[harmonic transition-state theory on RPBE//rev-vdW-DF2] elementary step HI(ads) + O(ads) → OH(ads) + I(ads) on Rh(111): log₁₀(k_−1/s⁻¹), reverse step, per site with θ = 1 for each reacting adsorbate, T = 300 °C = -0.4
[harmonic transition-state theory on r2SCAN+rVV10//rev-vdW-DF2] reaction Hacac* → acac* + H* on Al-terminated θ-CuAl2(001), Hacac: acetylacetone (enol), acac: acetylacetonate (remark: the same calculation in rev-vdW-DF2 missed its lab check on barriers; the surface itself rearranges): log₁₀(k_−1/s⁻¹), reverse step, per site with θ = 1 for each reacting adsorbate, T = 300 °C = 3.5
[harmonic transition-state theory on r2SCAN+rVV10//rev-vdW-DF2] the reaction HI* → H* + I* on Al/Ni-terminated NiAl(110) precovered with 10.7 O per nm², 0.94 nm² cell (remark: the same calculation in rev-vdW-DF2 missed its lab check on clean surfaces' barriers; the surface itself rearranges; the saddle is mainly another motion than the bond's breaking): log₁₀(k_−1/s⁻¹), reverse step, per site with θ = 1 for each reacting adsorbate, T = 300 °C = -2.8
[harmonic transition-state theory on rev-vdW-DF2] Al(N(CH3)2)2 + CoCl2 → Al(N(CH3)2)2Cl + CoCl (all species adsorbed, CoAl(110), Al/Co termination) (remark: this method missed its lab check on barriers; the program warned about an electronic state): log₁₀(k_−1/s⁻¹), reverse step, per site with θ = 1 for each reacting adsorbate, T = 300 °C = 4.2
[harmonic transition-state theory on RPBE//rev-vdW-DF2] *SiH2Br2 → *SiHBr2 + *H on t-MoSi2(112) (tetragonal phase, Si-terminated): log₁₀(k_−1/s⁻¹), reverse step, per site with θ = 1 for each reacting adsorbate, T = 300 °C = -1.0, reactive sticking coefficient at 300 °C (log10) = -9.5
[harmonic transition-state theory on RPBE//rev-vdW-DF2] the reaction C6H6* → cyclo[CCHCHCHCHCH]* + H* on Si-terminated C49-TiSi2(021) (axes a < c < b): log₁₀(k_−1/s⁻¹), reverse step, per site with θ = 1 for each reacting adsorbate, T = 300 °C = 0.3, reactive sticking coefficient at 300 °C (log10) = -16.6
[harmonic transition-state theory on rev-vdW-DF2] reaction IrF2* + H* → IrF* + HF* on Ir(211) precovered with 3.7 N per nm², 1.09 nm² cell (remark: this method missed its lab check on clean surfaces' barriers): log₁₀(k_−1/s⁻¹), reverse step, per site with θ = 1 for each reacting adsorbate, T = 300 °C = 8.0
[harmonic transition-state theory on r2SCAN+rVV10//rev-vdW-DF2] BC_ad → B_ad + Cad on Al3Ti(110) (Al termination) (remark: the same calculation in rev-vdW-DF2 missed its lab check on barriers; the surface itself rearranges; the saddle has no imaginary mode on a rigid slab): log₁₀(k_−1/s⁻¹), reverse step, per site with θ = 1 for each reacting adsorbate, T = 300 °C = 8.8
[harmonic transition-state theory on RPBE//rev-vdW-DF2] CHOH* → CH* + OH* reaction on silicon-terminated PtSi(011) (axes b < a < c) (remark: the surface itself rearranges): log₁₀(k_−1/s⁻¹), reverse step, per site with θ = 1 for each reacting adsorbate, T = 300 °C = -3.9
[harmonic transition-state theory on optB88-vdW//rev-vdW-DF2] dissociation of MoO((CH3)3CN)* into Mo((CH3)3CN)* and O* on the Mo(110) surface (remark: the same calculation in rev-vdW-DF2 missed its lab check on barriers; a bond is so stretched that an adsorbate may be little more than its pieces; a ligand is bound by another atom than usual; the saddle has no imaginary mode on a rigid slab; the barrier may be too low, as DFT didn't follow the whole path; an earlier saddle may be higher): log₁₀(k_−1/s⁻¹), reverse step, per site with θ = 1 for each reacting adsorbate, T = 300 °C = 7.7
[harmonic transition-state theory on r2SCAN+rVV10//rev-vdW-DF2] SiIOC(CH3)(CHC(CH3)(O))(ads) → SiOC(CH3)(CHC(CH3)(O))(ads) + I(ads) on NiSi(111) (Ni/Si-terminated) (remark: the same calculation in rev-vdW-DF2 missed its lab check on barriers; the surface itself rearranges): log₁₀(k_−1/s⁻¹), reverse step, per site with θ = 1 for each reacting adsorbate, T = 300 °C = 3.8
[harmonic transition-state theory on optB88-vdW//rev-vdW-DF2] H loss from adsorbed CH3NCH2 to give CH2NCH2* and H* on β-Mo2N(001) with Mo/N termination (remark: the same calculation in rev-vdW-DF2 missed its lab check on barriers; the program warned about an electronic state): log₁₀(k_−1/s⁻¹), reverse step, per site with θ = 1 for each reacting adsorbate, T = 300 °C = 6.0
[harmonic transition-state theory on RPBE//rev-vdW-DF2] reaction CN* → C* + N* on Si-terminated CoSi2(111) precovered with 16.1 Si per nm², 1.12 nm² cell (remark: the surface itself rearranges; the saddle has no imaginary mode on a rigid slab; the products may have a lower form, or attract): log₁₀(k_−1/s⁻¹), reverse step, per site with θ = 1 for each reacting adsorbate, T = 300 °C = 8.7
[harmonic transition-state theory on RPBE//rev-vdW-DF2] the reaction Al(CH3)I2* → Al(CH3)I* + I* on Cu(111) (remark: a bond is so stretched that an adsorbate may be little more than its pieces): log₁₀(k_−1/s⁻¹), reverse step, per site with θ = 1 for each reacting adsorbate, T = 300 °C = 11.6
[harmonic transition-state theory on r2SCAN+rVV10//rev-vdW-DF2] formation of Al(N(CH3)2)2Cl* and TaCl4* from Al(N(CH3)2)2* and TaCl5* on the Al termination of Al3Ta(110) (remark: the same calculation in rev-vdW-DF2 missed its lab check on barriers; the program warned about an electronic state): log₁₀(k_−1/s⁻¹), reverse step, per site with θ = 1 for each reacting adsorbate, T = 300 °C = -2.0
[harmonic transition-state theory on RPBE//rev-vdW-DF2] *SiClF3 → *SiClF2 + *F on t-WSi2(112) (tetragonal phase, Si-terminated): log₁₀(k_−1/s⁻¹), reverse step, per site with θ = 1 for each reacting adsorbate, T = 300 °C = -4.8, reactive sticking coefficient at 300 °C (log10) = -13.0
[harmonic transition-state theory on rev-vdW-DF2] decomposition SiH2I* → SiHI* + H* over Ni-terminated δ-Ni2Si(100), indexed with b < a < c (remark: this method missed its lab check on barriers): log₁₀(k_−1/s⁻¹), reverse step, per site with θ = 1 for each reacting adsorbate, T = 300 °C = 10.7
[harmonic transition-state theory on rev-vdW-DF2] decomposition AlH(CH3)2Br* → Al(CH3)2Br* + H* over Al-terminated γ-TiAl(110) (remark: this method missed its lab check on barriers; the saddle has no imaginary mode on a rigid slab): log₁₀(k_−1/s⁻¹), reverse step, per site with θ = 1 for each reacting adsorbate, T = 300 °C = 7.5
[harmonic transition-state theory on rev-vdW-DF2] the reaction SiIN(CH3)2* → N(CH3)2* + SiI* on Si-terminated NbSi2(10-12) (remark: this method missed its lab check on barriers; a pose with a barely broken bond is lower): log₁₀(k_−1/s⁻¹), reverse step, per site with θ = 1 for each reacting adsorbate, T = 300 °C = 7.0
[harmonic transition-state theory on optB88-vdW//rev-vdW-DF2] ligand detachment step W((CH3)3CN)2(ad) → W((CH3)3CN)(ad) + (CH3)3CN(ad) on the (110) facet of W (remark: the same calculation in rev-vdW-DF2 missed its lab check on barriers; a bond is so stretched that an adsorbate may be little more than its pieces; a ligand is bound by another atom than usual; no saddle, and the path may rise further): log₁₀(k_−1/s⁻¹), reverse step, per site with θ = 1 for each reacting adsorbate, T = 300 °C = 1.4
[harmonic transition-state theory on RPBE//rev-vdW-DF2] reaction HCOOH* → HCO* + OH* on Ru(0001) precovered with 1.3 PhEt per nm², 1.59 nm² cell, PhEt: ethylbenzene (remark: an adsorbed state may be short-lived): log₁₀(k_−1/s⁻¹), reverse step, per site with θ = 1 for each reacting adsorbate, T = 300 °C = 5.6
[harmonic transition-state theory on r2SCAN+rVV10//rev-vdW-DF2] dissociation of adsorbed SiH3I into adsorbed SiH2I and H on the Si/Ti-terminated Ti5Si3(0001) surface (remark: the same calculation in rev-vdW-DF2 missed its lab check on barriers; run without spin, with rev-vdW-DF2's change with spin added; the program warned about an electronic state; the barrier may be too low, as DFT didn't follow the whole path; it probably has a faster way to split): log₁₀(k_−1/s⁻¹), reverse step, per site with θ = 1 for each reacting adsorbate, T = 300 °C = -0.1, reactive sticking coefficient at 300 °C (log10) = 0.0
[harmonic transition-state theory on rev-vdW-DF2] the reaction Ti(NH)I3* → Ti(HI)NI2* on N/Ti-terminated TiN(100) (remark: this method missed its lab check on barriers; a bond is so stretched that an adsorbate may be little more than its pieces): log10 of the reverse rate constant in s⁻¹ at 300 °C = 10.6
[harmonic transition-state theory on RPBE//rev-vdW-DF2] the reaction SiH3CH3* → CH3* + SiH3* on Si-terminated IrSi(011) (axes b < a < c) precovered with 3.2 (Cp) per nm², 1.57 nm² cell (remark: only an estimate, as no saddle converged): log₁₀(k_−1/s⁻¹), reverse step, per site with θ = 1 for each reacting adsorbate, T = 300 °C = -20.1, log10 of the unblocked reaction probability per gas-surface encounter at 300 °C (no blocking by the layer) = -33.1